Relaxed structures from a DFT study of the reaction AlH(CH3)2* → Al(CH3)2* + H* on Al-terminated Al3Ta(110) precovered with 7.2 Br per nm²

They can include metastable forms and reference structures, such as a clean host or a free molecule. Learned potentials proposed many of the starting structures, and made any amorphous part.

A slab (Al66Br10Ta18), relaxed in rev-vdW-DF2 with the first 48 atoms held:
94
Lattice="10.8783 0 0 -2.7196 12.8247 0 0 0 27.5" pbc="T T F"
Al 1.36 2.138 6
Al 4.079 2.138 6
Al 6.799 2.138 6
Al 9.518 2.138 6
Al -1.36 6.412 6
Al 1.36 6.412 6
Al 4.079 6.412 6
Al 6.799 6.412 6
Al -1.36 10.687 6
Al 1.36 10.687 6
Al 4.079 10.687 6
Al 6.799 10.687 6
Al 0 0 7.36
Ta 2.72 0 7.36
Al 5.439 0 7.36
Ta 8.159 0 7.36
Ta 0 4.275 7.36
Al 2.72 4.275 7.36
Ta 5.439 4.275 7.36
Al 8.159 4.275 7.36
Al 0 8.55 7.36
Ta 2.72 8.55 7.36
Al 5.439 8.55 7.36
Ta 8.159 8.55 7.36
Al 1.36 2.138 8.72
Al 4.079 2.138 8.72
Al 6.799 2.138 8.72
Al 9.518 2.138 8.72
Al -1.36 6.412 8.72
Al 1.36 6.412 8.72
Al 4.079 6.412 8.72
Al 6.799 6.412 8.72
Al -1.36 10.687 8.72
Al 1.36 10.687 8.72
Al 4.079 10.687 8.72
Al 6.799 10.687 8.72
Ta 0 0 10.079
Al 2.72 0 10.079
Ta 5.439 0 10.079
Al 8.159 0 10.079
Al 0 4.275 10.079
Ta 2.72 4.275 10.079
Al 5.439 4.275 10.079
Ta 8.159 4.275 10.079
Ta 0 8.55 10.079
Al 2.72 8.55 10.079
Ta 5.439 8.55 10.079
Al 8.159 8.55 10.079
Al 4.066 2.12 11.404
Al 6.807 2.124 11.406
Al -1.352 6.428 11.402
Al 1.358 6.439 11.423
Al 4.068 6.411 11.39
Al -1.351 10.671 11.426
Al 4.07 10.672 11.449
Al 6.791 10.669 11.431
Al 6.798 6.39 11.46
Al 1.373 10.672 11.45
Al 1.358 2.162 11.574
Al 9.512 2.174 11.584
Ta 5.427 4.215 12.732
Ta -0.004 4.379 12.69
Ta 8.163 8.53 12.712
Ta 0.001 12.776 12.759
Ta 5.443 12.786 12.756
Al 2.705 4.233 12.945
Al 0 8.547 12.939
Ta 2.731 8.577 12.879
Al 2.725 12.799 12.941
Al 8.156 12.807 12.881
Al 8.146 4.28 12.978
Al 5.46 8.537 12.963
Al 4.21 6.296 13.981
Al 4.08 2.099 14.076
Al 6.803 2.122 14.08
Al 1.254 6.333 14.134
Al 9.448 6.438 14.108
Al -1.395 10.617 14.126
Al 6.834 10.611 14.136
Al 4.143 10.743 14.248
Al 6.812 6.438 14.266
Al 1.321 10.748 14.27
Al 1.696 0.926 15.008
Al 9.165 0.917 15.02
Br -0.017 2.96 15.007
Br 2.949 7.54 15.704
Br 2.756 11.482 16.228
Br -0.333 6.46 16.294
Br 5.921 9.996 16.303
Br -0.437 10.105 16.303
Br 3.276 2.137 16.508
Br 7.591 2.103 16.52
Br 6.684 6.155 16.597
Br -0.005 0.104 16.715
